PET-OMAD-S (machine-learned potential) gives the cubic AgBiIn(110) surface [No. 216] (9.6 Å slab) a surface energy per unit area of 0.50 J m-2.
r²SCAN+SOC gives the orthorhombic AsCoS(010) surface [No. 31] (13.6 Å slab) (remark: doubtful: it includes the strain energy of another functional's geometry) a surface energy per unit area of 1.87 J m-2.
r2SCAN meta-GGA predicts that the tetragonal AsGaIn4P4(100) surface [No. 119] (8.2 Å slab) (remark: doubtful: it includes the strain energy of another functional's geometry) has a surface energy per unit area of 0.69 J m-2.
WC gives the monoclinic Au3Sn4(100) surface [No. 12] (7.5 Å slab) (remark: doubtful: it includes the strain energy of another functional's geometry) a surface energy per unit area of 0.97 J m-2.
DFT (PBEsol) gives the orthorhombic Ir5Rh4(001) surface [No. 71] (11.4 Å slab) a surface energy per unit area of 3.22 J m-2.
HSE12s predicts that the (10-10) surface of HfTaN2 [P-3m1] (10.3 Å film) (remark: doubtful: it includes the strain energy of another functional's geometry) has a surface energy per unit area of -0.13 J m-2.
PET-MAD-S 1.6 (machine-learned potential) predicts that the rhombohedral CSn(11-20) surface [No. 166] (5.3 Å slab) has a surface energy per unit area of 0.60 J m-2.
DFT-LDA predicts that the orthorhombic B4CrW3(010) surface [No. 44] (7.7 Å slab) (remark: doubtful: it includes the strain energy of another functional's geometry) has a surface energy per unit area of 4.45 J m-2.
r2SCAN meta-GGA predicts that the hexagonal PoZr(10-10) surface [No. 194] (13.0 Å slab) has a surface energy per unit area of 0.27 J m-2.
HSE06 hybrid DFT predicts that the (100) surface of SrO2 [Cmcm] (10.3 Å film) has a surface energy per unit area of 0.39 J m-2.
BEEF-vdW gives the tetragonal Ga4ScTi2(101) surface [No. 139] (16.6 Å slab) (remark: doubtful: it includes the strain energy of another functional's geometry) a surface energy per unit area of 1.41 J m-2.
PET-MAD-S 1.6 (machine-learned potential) gives the orthorhombic SSbSc2(001) surface [No. 62] (19.6 Å slab) a surface energy per unit area of 1.44 J m-2.
r²SCAN+SOC predicts that the (10-10) surface of LaPt2Ga [P63/mmc] (15.2 Å film) (remark: doubtful: it includes the strain energy of another functional's geometry) has a surface energy per unit area of 1.65 J m-2.
HISS predicts that the tetragonal CrV4W3(110) surface [No. 123] (6.4 Å slab) (remark: doubtful: it includes the strain energy of another functional's geometry) has a surface energy per unit area of 3.54 J m-2.
HSE06 hybrid DFT predicts that the (001) surface of Sc5Bi4Se [I4/mmm] (14.6 Å film) (remark: doubtful: it includes the strain energy of another functional's geometry) has a surface energy per unit area of 0.53 J m-2.
DFT (PBEsol) predicts that the (100) surface of SrRh2As2 [I4/mmm] (6.0 Å film) has a surface energy per unit area of 1.20 J m-2.
r²SCAN+rVV10 gives the tetragonal Ni4Rh5(101) surface [No. 139] (13.2 Å slab) (remark: doubtful: it includes the strain energy of another functional's geometry) a surface energy per unit area of 2.78 J m-2.
HSE06 hybrid DFT predicts that the tetragonal Co3Si(100) surface [No. 139] (7.1 Å slab) (remark: doubtful: it includes the strain energy of another functional's geometry) has a surface energy per unit area of 0.85 J m-2.
DFT-LDA gives the (001) surface of Ta5W6Mo [Immm] (20.3 Å film) (remark: doubtful: it includes the strain energy of another functional's geometry) a surface energy per unit area of 3.55 J m-2.
DFT-LDA gives the tetragonal BaC2Mn2(100) surface [No. 139] (8.9 Å slab) (remark: doubtful: it includes the strain energy of another functional's geometry) a surface energy per unit area of 2.14 J m-2.
vdW-DF2 gives the monoclinic CuGaPt4(100) surface [No. 12] (5.5 Å slab) (remark: doubtful: it includes the strain energy of another functional's geometry) a surface energy per unit area of 1.17 J m-2.
WC predicts that the rhombohedral AuCMn2(11-20) surface [No. 166] (4.3 Å slab) (remark: doubtful: it includes the strain energy of another functional's geometry) has a surface energy per unit area of 2.37 J m-2.
HSE06 hybrid DFT gives the tetragonal BCuO2(110) surface [No. 122] (15.2 Å slab) a surface energy per unit area of 0.40 J m-2.
DFT-LDA predicts that the (10-10) surface of β-Cr2N [P-31m] (16.3 Å film) (remark: doubtful: it includes the strain energy of another functional's geometry) has a surface energy per unit area of 3.12 J m-2.
HISS+SOC gives the orthorhombic BaMgS2(100) surface [No. 62] (10.7 Å slab) (remark: doubtful: it includes the strain energy of another functional's geometry) a surface energy per unit area of 0.62 J m-2.
r²SCAN+rVV10 predicts that the trigonal AsO6SbSr(11-20) surface [No. 149] (5.1 Å slab) has a surface energy per unit area of 1.10 J m-2.
OFR2 gives the (100) surface of La5P4Sb [C2/m] (18.6 Å film) (remark: doubtful: it includes the strain energy of another functional's geometry) a surface energy per unit area of 1.41 J m-2.
DFT-LDA gives the (11-20) surface of Sr2Zn2GeSn [P-6m2] (6.7 Å film) (remark: doubtful: it includes the strain energy of another functional's geometry) a surface energy per unit area of 1.01 J m-2.
r2SCAN meta-GGA gives the (10-10) surface of Ca4Pt3Ag [R-3m] (5.7 Å film) (remark: doubtful: the cells may differ in a second way, such as a distortion that only some of them made, so their differences needn't come from the stated change) a surface energy per unit area of 0.85 J m-2.
DFT-LDA predicts that the orthorhombic Al3CuRu2(100) surface [No. 51] (10.4 Å slab) (remark: doubtful: it includes the strain energy of another functional's geometry) has a surface energy per unit area of 2.42 J m-2.
HISS+SOC predicts that the rhombohedral CdGaSbSe(11-20) surface [No. 160] (15.1 Å slab) (remark: doubtful: it includes the strain energy of another functional's geometry) has a surface energy per unit area of 0.46 J m-2.
PET-OMat-S (machine-learned potential) gives the trigonal C4HfSiZr2(11-20) surface [No. 156] (6.9 Å slab) a surface energy per unit area of 1.30 J m-2.